Computed values

1. GeSn<sub>4</sub>SiN<sub>8</sub> (Pm): DFT-PBE energy of mixing from GeSi5N8 and GeSn5N8 in the Pm structure 38.27 meV/atom